Computed values

| Compound | Case | Method | Remark | Smallest tin–carbon internuclear separation (central atom to ligand) [Å] | Maximum Sn–C distance (central atom to ligand) [Å] | Minimum C-Sn-C angle [deg] | ∠(C–Sn–C)_max [deg] |
|---|---|---|---|---|---|---|---|
| gaseous SnMe3Ph⁻ | doublet, anion of: trimethyl(phenyl)tin | ωB97X-D3(BJ) | the ion is at best metastable | 2.193 | 2.286 | 93 | 165 |